DFT results

Zn3BeTe4 in P-43m
functional: r2SCAN+rVV10
bulk modulus: 54 GPa

Ga3Ge2As3 in I213
functional: r2SCAN+rVV10
bulk modulus: 71 GPa